DFT results

A surface Hf atom (bonded to 6 O, and to F of the adsorbate; 1.8 Å below the adsorbate-free surface's top heavy atom) beside intact adsorbed CH3F on hydroxylated monoclinic HfO2(-111), with 2.3 terminal OH and 2.3 bridging OH per nm² (coverage 0.76 per nm²) was studied in HSE06 ΔSCF on r2SCAN+rVV10 geometries (remark: its lab check passed, but had no case like this; its calibration, in a metal, may not carry over; less sure for a transition metal in a compound), where its Hf 4f7/2 binding energy (referenced to the vacuum level of the adsorbate-free surface, calibrated to one measured line) equals 21.59 eV.